Relaxed structures from a DFT study of Sb on Ru's site at the basal ⟨a⟩ edge dislocation in Ru (P63/mmc)

They can include metastable forms and reference structures, such as a clean host or a free molecule. Learned potentials proposed many of the starting structures, and made any amorphous part.

The defect in the perfect supercell (Ru255Sb), relaxed in PBEsol with the first 18 atoms held:
256
Lattice="21.528 0 0 10.764 16.9908 0 0 0 9.3219" pbc="T T T"
Ru 9.419 6.372 0.775
Ru 12.11 6.372 0.775
Ru 20.183 10.619 0.775
Ru 22.874 10.619 0.775
Ru 10.764 0 1.555
Ru 10.764 4.248 1.555
Ru 21.528 12.743 1.555
Ru 10.764 2.124 3.106
Ru 21.528 14.867 3.106
Ru 9.419 6.372 5.436
Ru 12.11 6.372 5.436
Ru 20.183 10.619 5.436
Ru 22.874 10.619 5.436
Ru 10.764 0 6.216
Ru 10.764 4.248 6.216
Ru 21.528 12.743 6.216
Ru 10.764 2.124 7.767
Ru 21.528 14.867 7.767
Ru 4.045 2.135 0.772
Ru 6.734 2.123 0.775
Ru 9.419 2.124 0.774
Ru 12.109 2.124 0.775
Ru 14.794 2.123 0.775
Ru 17.484 2.134 0.773
Ru 20.154 2.189 0.757
Ru 22.904 2.19 0.757
Ru 4.041 6.379 0.774
Ru 6.729 6.372 0.774
Ru 14.8 6.371 0.774
Ru 17.488 6.378 0.773
Ru 20.181 6.38 0.774
Ru 22.876 6.38 0.774
Ru 6.724 10.613 0.773
Ru 9.418 10.612 0.773
Ru 12.112 10.611 0.773
Ru 14.805 10.613 0.774
Ru 17.493 10.619 0.774
Ru 25.564 10.62 0.774
Ru 9.391 14.802 0.755
Ru 12.139 14.803 0.757
Ru 14.81 14.857 0.774
Ru 17.498 14.869 0.775
Ru 20.182 14.868 0.775
Ru 22.873 14.867 0.774
Ru 25.558 14.868 0.775
Ru 28.247 14.856 0.772
Sb 0.001 0 1.553
Ru 2.755 0.001 1.563
Ru 5.38 0.002 1.55
Ru 8.08 0.001 1.555
Ru 13.451 -0.001 1.554
Ru 16.15 -0.001 1.55
Ru 18.777 -0.001 1.562
Ru 8.076 4.246 1.554
Ru 13.453 4.246 1.554
Ru 21.529 4.249 1.552
Ru 2.705 4.267 1.557
Ru 5.388 4.252 1.554
Ru 16.142 4.251 1.553
Ru 18.826 4.267 1.557
Ru 5.383 8.496 1.555
Ru 8.073 8.49 1.555
Ru 10.765 8.502 1.553
Ru 13.457 8.489 1.554
Ru 16.147 8.495 1.554
Ru 18.837 8.502 1.554
Ru 21.529 8.489 1.555
Ru 24.221 8.502 1.555
Ru 8.062 12.723 1.557
Ru 10.766 12.742 1.552
Ru 13.469 12.724 1.557
Ru 16.152 12.739 1.553
Ru 18.841 12.744 1.554
Ru 24.218 12.744 1.554
Ru 26.906 12.739 1.554
Ru 2.695 2.133 3.104
Ru 5.386 2.128 3.105
Ru 8.074 2.125 3.104
Ru 13.453 2.125 3.104
Ru 16.143 2.127 3.104
Ru 18.834 2.132 3.105
Ru 21.529 2.188 3.134
Ru 5.384 6.373 3.105
Ru 8.073 6.37 3.105
Ru 10.765 6.367 3.104
Ru 13.456 6.37 3.105
Ru 16.145 6.372 3.104
Ru 18.837 6.373 3.104
Ru 21.529 6.38 3.105
Ru 24.22 6.373 3.104
Ru 8.072 10.617 3.104
Ru 10.764 10.611 3.104
Ru 13.456 10.617 3.104
Ru 16.148 10.619 3.104
Ru 18.837 10.622 3.106
Ru 21.528 10.623 3.104
Ru 24.219 10.621 3.104
Ru 26.909 10.619 3.106
Ru 10.765 14.802 3.135
Ru 13.459 14.859 3.104
Ru 16.15 14.864 3.104
Ru 18.839 14.867 3.105
Ru 24.218 14.866 3.104
Ru 26.907 14.863 3.105
Ru 29.598 14.858 3.104
Ru 1.391 0.001 3.926
Ru 4.043 0.001 3.884
Ru 6.733 0 3.884
Ru 9.42 0 3.886
Ru 12.11 -0.001 3.885
Ru 14.796 0 3.883
Ru 17.488 -0.001 3.882
Ru 20.141 0 3.924
Ru 4.038 4.249 3.883
Ru 6.731 4.248 3.884
Ru 9.42 4.247 3.886
Ru 12.11 4.247 3.886
Ru 14.8 4.247 3.884
Ru 17.491 4.249 3.882
Ru 20.174 4.268 3.889
Ru 22.884 4.268 3.889
Ru 6.729 8.493 3.885
Ru 9.419 8.488 3.884
Ru 12.111 8.488 3.884
Ru 14.802 8.493 3.884
Ru 17.493 8.498 3.884
Ru 20.183 8.502 3.884
Ru 22.875 8.503 3.884
Ru 25.565 8.497 3.884
Ru 9.409 12.723 3.888
Ru 12.12 12.723 3.889
Ru 14.803 12.742 3.883
Ru 17.494 12.744 3.885
Ru 20.184 12.744 3.886
Ru 22.874 12.744 3.886
Ru 25.563 12.743 3.885
Ru 28.256 12.742 3.883
Ru 1.352 2.137 5.436
Ru 4.042 2.126 5.433
Ru 6.731 2.124 5.434
Ru 9.419 2.124 5.436
Ru 12.108 2.123 5.436
Ru 14.796 2.123 5.434
Ru 17.487 2.126 5.431
Ru 20.177 2.138 5.436
Ru 4.039 6.375 5.435
Ru 6.728 6.37 5.435
Ru 14.801 6.37 5.434
Ru 17.489 6.374 5.434
Ru 20.181 6.381 5.436
Ru 22.876 6.381 5.437
Ru 6.725 10.617 5.434
Ru 9.418 10.61 5.436
Ru 12.112 10.61 5.436
Ru 14.804 10.616 5.434
Ru 17.493 10.621 5.434
Ru 25.564 10.621 5.434
Ru 9.414 14.853 5.436
Ru 12.116 14.854 5.436
Ru 14.806 14.865 5.433
Ru 17.496 14.868 5.435
Ru 20.183 14.868 5.436
Ru 22.872 14.868 5.436
Ru 25.561 14.868 5.434
Ru 28.251 14.865 5.432
Ru 0.001 0 6.207
Ru 2.686 -0.001 6.217
Ru 5.391 0 6.216
Ru 8.076 0.001 6.215
Ru 13.454 0 6.214
Ru 16.139 -0.001 6.214
Ru 18.844 0 6.217
Ru 5.386 4.248 6.215
Ru 8.076 4.248 6.216
Ru 13.454 4.248 6.215
Ru 16.144 4.247 6.215
Ru 2.697 4.256 6.214
Ru 18.834 4.255 6.213
Ru 21.53 4.255 6.215
Ru 5.383 8.496 6.215
Ru 8.074 8.493 6.215
Ru 10.765 8.489 6.216
Ru 13.457 8.492 6.214
Ru 16.147 8.496 6.215
Ru 18.837 8.499 6.215
Ru 21.529 8.502 6.217
Ru 24.222 8.499 6.215
Ru 8.07 12.736 6.213
Ru 10.765 12.736 6.215
Ru 13.461 12.735 6.214
Ru 16.15 12.743 6.215
Ru 18.84 12.743 6.216
Ru 24.218 12.743 6.215
Ru 26.909 12.743 6.215
Ru 2.697 2.134 7.761
Ru 5.384 2.125 7.765
Ru 8.074 2.124 7.765
Ru 13.453 2.123 7.765
Ru 16.144 2.124 7.765
Ru 18.832 2.134 7.762
Ru 21.529 2.132 7.762
Ru 5.384 6.373 7.765
Ru 8.073 6.37 7.766
Ru 10.765 6.369 7.766
Ru 13.455 6.369 7.765
Ru 16.145 6.373 7.764
Ru 18.834 6.38 7.763
Ru 21.529 6.376 7.765
Ru 24.222 6.38 7.764
Ru 8.071 10.611 7.763
Ru 10.764 10.615 7.765
Ru 13.458 10.611 7.763
Ru 16.148 10.618 7.765
Ru 18.837 10.621 7.766
Ru 21.529 10.621 7.766
Ru 24.218 10.622 7.765
Ru 26.91 10.618 7.765
Ru 10.765 14.858 7.762
Ru 13.461 14.857 7.762
Ru 16.149 14.866 7.765
Ru 18.839 14.867 7.764
Ru 24.218 14.867 7.765
Ru 26.909 14.867 7.765
Ru 29.596 14.856 7.762
Ru 1.367 0 8.491
Ru 4.038 0 8.546
Ru 6.733 0 8.545
Ru 9.418 0.001 8.546
Ru 12.11 0 8.546
Ru 14.797 0 8.545
Ru 17.492 -0.001 8.546
Ru 20.163 0 8.49
Ru 6.729 4.248 8.546
Ru 9.42 4.247 8.546
Ru 12.11 4.247 8.547
Ru 14.801 4.247 8.545
Ru 4.04 4.252 8.544
Ru 17.489 4.252 8.544
Ru 20.182 4.269 8.532
Ru 22.876 4.269 8.533
Ru 6.728 8.492 8.545
Ru 9.419 8.488 8.545
Ru 12.11 8.487 8.545
Ru 14.803 8.492 8.545
Ru 17.491 8.498 8.545
Ru 20.183 8.503 8.545
Ru 22.875 8.502 8.545
Ru 25.566 8.499 8.545
Ru 9.418 12.721 8.533
Ru 12.112 12.722 8.533
Ru 14.805 12.739 8.546
Ru 17.494 12.744 8.546
Ru 20.184 12.745 8.546
Ru 22.874 12.744 8.546
Ru 25.565 12.743 8.546
Ru 28.253 12.739 8.544
